Simulation summary

compound & symmetry & system & method & volume [Å³/atom] \\
\hline
Mg$_2$Pb$_3$S$_4$Se & Imm2 & ε$_{biax}$ = +2% in the (001) plane & PET-MAD-S 1.6 (machine-learned potential) & 24.6 \\